DFT results

[RPBE] single iridium adatom at a close-packed step of Mo(110) (remark: the same calculation in r2SCAN+rVV10 missed its lab check on barriers): upper-terrace diffusion barrier (hopping) = 0.791 eV, Ea for hopping along the step foot = 0.595 eV, hopping barrier for interlayer transport down the step, measured from the upper-edge site = 1.006 eV, Ehrlich–Schwöbel barrier via hopping (saddle-point energy at the step minus that on the terrace) = 0.459 eV, descent saddle-point energy for the exchange mechanism, relative to the upper-edge adsorption site = 0.876 eV, additional step-edge barrier for exchange descent, taken as descent saddle energy minus terrace saddle energy = 0.329 eV
[GGA-PBEsol] single molybdenum adatom at a close-packed step of Cu(100) (remark: the same calculation in r2SCAN+rVV10 missed its lab check on barriers; the adatom is metastable, as it's lower once it enters or rearranges the surface): upper-terrace diffusion barrier (hopping) = 0.593 eV, Ea for hopping along the step foot = 0.361 eV, hopping barrier for interlayer transport down the step, measured from the upper-edge site = 1.068 eV, Ehrlich–Schwöbel barrier via hopping (saddle-point energy at the step minus that on the terrace) = 0.553 eV, descent saddle-point energy for the exchange mechanism, relative to the upper-edge adsorption site = 0.400 eV, additional step-edge barrier for exchange descent, taken as descent saddle energy minus terrace saddle energy = -0.115 eV